Computed values

## Mg2Ga2S5, two-dimensional crystal, two stacked monolayers, same orientation, sulfur above deeper-lying sulfur
MS0 results
CBM depth below vacuum: 3.77 eV